DFT results

We ran r2SCAN+rVV10 on methoxo(methyl)bis(methylcyclopentadienyl)hafnium adsorbed on Cu2O(100) with 5.6 bridging OH per nm² (a model of copper's native oxide) (1.43 nm² cell) (remark: not checked against measurements) and found that its molecular adsorption energy, E(surface + molecule) − E(surface) − E(molecule) is -1.23 eV.
We ran r2SCAN+rVV10 on benzenethiol adsorbed on amorphous SiO2 with 4.1×10¹⁴ OH/cm² (1.45 nm² surface unit cell) (remark: not checked against measurements; one patch of a glass that a learned potential made; the slab has a lower form) and found that its molecular adsorption energy, E(surface + molecule) − E(surface) − E(molecule) is -0.94 eV.
When (cyclopentadienyl)tris(dimethylamido)hafnium adsorbed on a full inhibitor layer of trimethoxy(propyl)silane (bound by Si(nPr)(OMe)3 → SiC5H13O2* + CH2O* + ½ H2; 2.0 per nm²) on bare W(110) (1.48 nm² cell) is calculated with rev-vdW-DF2//r2SCAN+rVV10 (remark: not checked against measurements), the molecular adsorption energy, E(surface + molecule) − E(surface) − E(molecule) is -0.82 eV.
We ran rev-vdW-DF2//r2SCAN+rVV10 on Mo(CO)6 adsorbed on a full inhibitor layer of butyl(dimethylamino)dimethylsilane (bound by SiMe2(nBu)(NMe2) → SiC8H20N* + ½ H2; 2.0 per nm²) on bare Mo(110) (1.54 nm² cell) (remark: not checked against measurements) and found that its molecular adsorption energy, E(surface + molecule) − E(surface) − E(molecule) is -0.41 eV.
When (cyclopentadienyl)tris(dimethylamido)hafnium adsorbed on a full inhibitor layer of butanoic acid (bound by nPrCOOH → C4H7O2* + ½ H2; 6.3 per nm²), less one molecule per cell, on bare Ru(0001) (1.57 nm² cell) is calculated with r2SCAN+rVV10 (remark: not checked against measurements), the molecular adsorption energy, E(surface + molecule) − E(surface) − E(molecule) is -0.67 eV.
When aniline adsorbed on TiN(111) surface with 1 ML of NH at the lattice positions of the next N layer (0.93 nm² surface unit cell) is calculated with RPBE//r2SCAN+rVV10 (remark: not checked against measurements), the molecular adsorption energy, E(surface + molecule) − E(surface) − E(molecule) is 0.32 eV.
When SnCl4 adsorbed on 2×1-reconstructed Ge(100) with both atoms of each dimer terminated by one H apiece (1.28 nm² surface unit cell) is calculated with HSE06-D3(BJ)//r2SCAN+rVV10 (remark: not checked against measurements), the molecular adsorption energy, E(surface + molecule) − E(surface) − E(molecule) is -0.64 eV.
When tetrakis(dimethylamido)molybdenum adsorbed on amorphous TiO2 with 4.1×10¹⁴ OH/cm² (1.46 nm² surface unit cell) is calculated with r2SCAN+rVV10 (remark: not checked against measurements; an electron probably moves on adsorption; one patch of a glass that a learned potential made), the molecular adsorption energy, E(surface + molecule) − E(surface) − E(molecule) is -2.56 eV.
We ran optB88-vdW//r2SCAN+rVV10 on bis(ethylcyclopentadienyl)ruthenium adsorbed on a full inhibitor layer of acetylacetone (enol) (bound by Hacac + OH* → C5H7O2* + H2O; 3.1 per nm²) on amorphous Ta2O5 with 4.7×10¹⁴ OH/cm² (1.27 nm² surface unit cell) (remark: not checked against measurements; crowded by its periodic images; one patch of a glass that a learned potential made; the slab has a lower form) and found that its molecular adsorption energy, E(surface + molecule) − E(surface) − E(molecule) is -1.18 eV.
We ran ωB97M-V//r2SCAN+rVV10 on H2 adsorbed on a full inhibitor layer of acetic acid (bound by AcOH + OH* → C2H3O2* + H2O; 4.5 per nm²) on hydroxylated (-111) surface of monoclinic ZrO2, with 4.5 bridging OH groups per nm² (1.33 nm² surface unit cell) (remark: r2SCAN+rVV10 missed its lab check on layers' densities and losses) and found that its molecular adsorption energy, E(surface + molecule) − E(surface) − E(molecule) is -0.25 eV.
When H2 adsorbed on amorphous Si3N4 with 4.3 NH2 and 4.3 NH per nm², carrying the product of N-H* + Ru(EtCp)(dmpd) → N-Ru(EtCp)* + Hdmpd (1.16 nm² surface unit cell) is calculated with rev-vdW-DF2//r2SCAN+rVV10 (remark: not checked against measurements; includes a rearrangement of the surface; one patch of a glass that a learned potential made; the precursor's own reaction is doubtful; the reference surface relaxed to a lower form; the slab has a lower form), the molecular adsorption energy, E(surface + molecule) − E(surface) − E(molecule) is -0.22 eV.
We ran rev-vdW-DF2//r2SCAN+rVV10 on tetrakis(dimethylamido)hafnium adsorbed on a full inhibitor layer of chlorotrimethylsilane (bound by SiMe3Cl + H* → SiC3H9* + HCl; 2.5 per nm²) on amorphous HfO2 with 6.7×10¹⁴ OH/cm² (1.19 nm² surface unit cell) (remark: not checked against measurements; one patch of a glass that a learned potential made) and found that its molecular adsorption energy, E(surface + molecule) − E(surface) − E(molecule) is -0.73 eV.
We ran optB88-vdW//r2SCAN+rVV10 on tricarbonyl(trimethylenemethane)ruthenium adsorbed on a full inhibitor layer of butylphosphonic acid (bound by BuPO3H2 + H* → PC4H10O3* + H2; 5.1 per nm²) on 2×1-reconstructed Si(100) with both atoms of each dimer terminated by one H apiece (1.18 nm² surface unit cell) (remark: not checked against measurements) and found that its molecular adsorption energy, E(surface + molecule) − E(surface) − E(molecule) is -0.61 eV.
We ran optB88-vdW//r2SCAN+rVV10 on pyridine adsorbed on amorphous Al2O3 with 7.2 OH per nm² (1.11 nm² cell) (remark: not checked against measurements; includes a surface proton's move; one patch of a glass that a learned potential made; the slab has a lower form) and found that its molecular adsorption energy, E(surface + molecule) − E(surface) − E(molecule) is -1.48 eV.
We ran r2SCAN+rVV10 on HfCl4 adsorbed on a full inhibitor layer of HCOOH (bound by HCOOH → CHO2* + ½ H2; 6.7 per nm²), less one molecule per cell, on clean Cu(111) surface (1.48 nm² surface unit cell) (remark: not checked against measurements) and found that its molecular adsorption energy, E(surface + molecule) − E(surface) − E(molecule) is -2.21 eV.
We ran optB88-vdW//r2SCAN+rVV10 on HfCl4 adsorbed on a full inhibitor layer of ethanol (bound by EtOH → C2H5O* + ½ H2; 4.2 per nm²), less one molecule per cell, on clean Pt(111) surface (1.67 nm² surface unit cell) (remark: not checked against measurements) and found that its molecular adsorption energy, E(surface + molecule) − E(surface) − E(molecule) is -1.62 eV.
When H2 adsorbed on wurtzite CoO(0001) with 5.7 bridging OH per nm² (a model of cobalt's native oxide) (1.40 nm² cell) is calculated with rev-vdW-DF2//r2SCAN+rVV10 (remark: not checked against measurements; this method nearly closes the oxide's gap), the molecular adsorption energy, E(surface + molecule) − E(surface) − E(molecule) is -0.05 eV.